DFT results

cubic diindium trioxide, nitrogen at the oxygen position neighboring a vacancy on the indium sublattice, charge +1, spin 1/2, on the In site with 6 O at a mean 2.19 Å, about C1 symmetry, nucleus: In with 6 O at 2.15 to 2.33 Å, 3.49 Å from the atom with the most spin | r2SCAN on HSE06 geometries (remark: this charge is never the stable one) | quadrupole coupling eQVzz/h of ¹¹⁵In: 181 MHz | net spin on the atom (in its Voronoi cell): 0.003 electrons